{"formula": "Al(HPO4)(H2PO4)·H2O", "sg": "No. 14", "xc": "HSE06 hybrid DFT", "theoretical direct band gap [eV]": 7.78, "theoretical Eg (with SOC) [eV]": 7.74}
{"formula": "PuTlS2", "sg": "No. 166", "xc": "HSE06 hybrid DFT", "theoretical direct band gap [eV]": 2.63}
{"formula": "PmSO4F", "sg": "No. 62", "xc": "HSE06 hybrid DFT", "remark": "4f levels left out", "theoretical direct band gap [eV]": 7.88}
{"formula": "KFeF4 (potassium tetrafluoroferrate(III))", "sg": "No. 63", "xc": "HSE06 hybrid DFT", "theoretical direct band gap [eV]": 4.94}